First-principles data

* N adsorbed on clean Ge(100)-p(2×2) with tilted dimers, 3.1 atoms/nm², removal of one surface atom as Ge(g), surface area of 1.28 nm² per cell: HSE06//r2SCAN+rVV10 (remark: not checked against measurements; a rebuilt layer, which a real surface needn't reach; an upper bound) removal energy at the easiest site found, with any ligands taken from the surface 4.62 eV
* O on N's site in a stack of amorphous HfO2 between TaN(001) electrodes, 4.5 Å inside the electrode from interface 1, at a site bonded to 6 Ta, 8.0×10¹³ per cm²: r²SCAN (remark: one site in one model) d(O–Ta), shortest bond of the O atom 2.27 Å, atoms-in-molecules (AIM) net charge on the oxygen atom -1.45 e
* interstitial C at the Σ9 (114)[1-10] symmetric tilt grain boundary in bcc W, one C atom per 0.21 nm² of boundary, pulled along its normal at 0 K with the lateral lattice held, 34-site bicrystal 4.5 Å across at its narrowest with boundaries 13 Å apart, strain counted from the clean bicrystal's length, tension positive: r²SCAN axial stress at an applied strain of 0% -3.4 GPa, axial stress at an applied strain of 3% 10.6 GPa, axial stress at an applied strain of 6% 21.8 GPa, axial stress at an applied strain of 9% 30.7 GPa, axial stress at an applied strain of 12% 37.0 GPa, axial stress at an applied strain of 15% 41.3 GPa
* tetragonal HfSiO4 (space group I41/amd), As atom occupying an O lattice site (As_O): HSE06 nearest-neighbour As–O distance, charge state +5 1.69 Å, off-center distance of the As dopant, charge state +5 1.39 Å, nearest-neighbour As–O distance, charge state +3 1.83 Å, off-center distance of the As dopant, charge state +3 1.16 Å, nearest-neighbour As–O distance, charge state +1 1.92 Å, off-center distance of the As dopant, charge state +1 0.81 Å